W(110) (clean surface), tetrakis(dimethylamido)hafnium adsorbed on a full inhibitor layer of benzoic acid (bound by PhCOOH → C7H5O2* + ½ H2; 2.0 per nm²), simulation cell cross-section 1.48 nm² by transition-state theory on rev-vdW-DF2//r2SCAN+rVV10 (remark: not checked against measurements; with estimated vibrations) -> Arrhenius activation energy of molecular desorption (250 °C) 0.65 eV, log10 of the rate constant of molecular desorption in s⁻¹ (150 °C) 11.4, log10 of the rate constant of molecular desorption in s⁻¹ (250 °C) 12.9
a-WO3 surface (4.1 OH nm⁻²) representing the native oxide of tungsten, H2 adsorbed on a full inhibitor layer of ethanol (bound by EtOH + OH* → C2H5O* + H2O; 3.4 per nm²), simulation cell cross-section 1.46 nm² by transition-state theory on optB88-vdW//r2SCAN+rVV10 (remark: r2SCAN+rVV10 missed its lab check on layers' densities and losses; one patch of a glass that a learned potential made) -> Arrhenius activation energy of molecular desorption (250 °C) 0.05 eV, log10 of the rate constant of molecular desorption in s⁻¹ (150 °C) 12.1, log10 of the rate constant of molecular desorption in s⁻¹ (250 °C) 12.2, log10 of the rate constant of molecular desorption in s⁻¹ (350 °C) 12.3, log10 of the rate constant of molecular desorption in s⁻¹ (450 °C) 12.3
a-HfO2 (6.7 OH/nm²), tetrakis(dimethylamido)hafnium adsorbed on a full inhibitor layer of (3-aminopropyl)triethoxysilane (bound by APTES + H* → SiC7H18NO2* + C2H6O; 1.7 per nm²), simulation cell cross-section 1.19 nm² by transition-state theory on ωB97M-V//r2SCAN+rVV10 (remark: not checked against measurements; one patch of a glass that a learned potential made; with estimated vibrations) -> Arrhenius activation energy of molecular desorption (250 °C) 0.92 eV, log10 of the rate constant of molecular desorption in s⁻¹ (150 °C) 8.1, log10 of the rate constant of molecular desorption in s⁻¹ (250 °C) 10.2, log10 of the rate constant of molecular desorption in s⁻¹ (350 °C) 11.6
a-Al2O3 (7.2 OH/nm²), bis(acetylacetonato)dioxomolybdenum adsorbed on a full inhibitor layer of acetic acid (bound by AcOH + OH* → C2H3O2* + H2O; 5.4 per nm²), simulation cell cross-section 1.11 nm² by transition-state theory on r2SCAN+rVV10 (remark: not checked against measurements; crowded by its periodic images; one patch of a glass that a learned potential made; the reference layer relaxed to a lower form; the slab has a lower form; with estimated vibrations) -> Arrhenius activation energy of molecular desorption (250 °C) 0.88 eV, log10 of the prefactor of molecular desorption in s⁻¹ (250 °C) 18.6, log10 of the rate constant of molecular desorption in s⁻¹ (150 °C) 8.1, log10 of the rate constant of molecular desorption in s⁻¹ (250 °C) 10.1, log10 of the rate constant of molecular desorption in s⁻¹ (350 °C) 11.4
Mo(110) (clean surface), WCl5 adsorbed, simulation cell cross-section 1.12 nm² by transition-state theory on r2SCAN+rVV10 -> Arrhenius activation energy of molecular desorption (250 °C) 5.95 eV, log10 of the prefactor of molecular desorption in s⁻¹ (250 °C) 18.0, log10 of the rate constant of molecular desorption in s⁻¹ (150 °C) -52.9, log10 of the rate constant of molecular desorption in s⁻¹ (250 °C) -39.3, log10 of the rate constant of molecular desorption in s⁻¹ (350 °C) -30.1, log10 of the rate constant of molecular desorption in s⁻¹ (450 °C) -23.5
bare TiN(100), diethylzinc adsorbed on a full inhibitor layer of aniline (bound by aniline → C6H6N* + ½ H2; 4.5 per nm²), less one molecule per cell,, 1.78 nm² cell by transition-state theory on r2SCAN+rVV10 (remark: not checked against measurements; its electronic state is in doubt; with estimated vibrations) -> Arrhenius activation energy of molecular desorption (250 °C) 0.90 eV, log10 of the prefactor of molecular desorption in s⁻¹ (250 °C) 17.0, log10 of the rate constant of molecular desorption in s⁻¹ (150 °C) 6.2, log10 of the rate constant of molecular desorption in s⁻¹ (250 °C) 8.3, log10 of the rate constant of molecular desorption in s⁻¹ (350 °C) 9.7
dried a-SiO2 with strained, exposed Si sites and 1.4 free OH/nm², bis(ethylbenzene)molybdenum adsorbed, simulation cell cross-section 1.45 nm² by transition-state theory on r2SCAN+rVV10 (remark: not checked against measurements; one patch of a glass that a learned potential made; the slab has a lower form) -> Arrhenius activation energy of molecular desorption (250 °C) 0.91 eV, log10 of the prefactor of molecular desorption in s⁻¹ (250 °C) 19.0, log10 of the rate constant of molecular desorption in s⁻¹ (150 °C) 8.1, log10 of the rate constant of molecular desorption in s⁻¹ (250 °C) 10.2, log10 of the rate constant of molecular desorption in s⁻¹ (350 °C) 11.6, log10 of the rate constant of molecular desorption in s⁻¹ (450 °C) 12.6
clean distorted cubic-phase TaN(100), MoCl5 adsorbed on a full inhibitor layer of pyridine (bound by pyridine → C5H4N* + ½ H2; 5.2 per nm²), simulation cell cross-section 1.54 nm² by transition-state theory on r2SCAN+rVV10 (remark: not checked against measurements; each molecule is taken to wait as the bound ion; the adsorbed precursor is ionized, so this holds only at about one per cell; the ideal slab's distortion is peculiar to this cell; the reference layer relaxed to a lower form; with estimated vibrations) -> Arrhenius activation energy of molecular desorption (400 °C) 2.43 eV, log10 of the prefactor of molecular desorption in s⁻¹ (400 °C) 16.8, log10 of the rate constant of molecular desorption in s⁻¹ (250 °C) -6.6, log10 of the rate constant of molecular desorption in s⁻¹ (400 °C) -1.3, log10 of the rate constant of molecular desorption in s⁻¹ (550 °C) 2.0